With r2SCAN, we obtain for In2AlBAs4 [Cm] a volume of 23 Å³ per atom.
Calculations on monoclinic SnGaYMgN4 [Pm, No. 6] with r2SCAN yield a calculated band gap of 1.2 eV.
With PBEsol, we obtain for tetragonal YNaAsBr [P4/mmm, No. 123] (ε_biax = -2% in the (001) plane) (remark: without LO-TO splitting) a highest zone-center phonon of 212 cm⁻¹.
With PBE, we obtain for hexagonal Al2NbCs3C3 [P-62m, No. 189] (remark: doubtful) a shear modulus (Hill average) of 19.12 GPa, a Young's modulus (Hill average) of 50.99 GPa, an elastic constant C11 of 127.3 GPa, an elastic constant C12 of 89.69 GPa, an elastic constant C13 of 4.60 GPa and an elastic constant C33 of 68.12 GPa.